Simulation summary

AuK2AsS4 [P2_1/m] | r²SCAN+rVV10 | computed band gap: 1.05 eV
CrCuTeO6 [Pnn2], (111) surface plane | r²SCAN+U | surface energy: 0.93 J m⁻²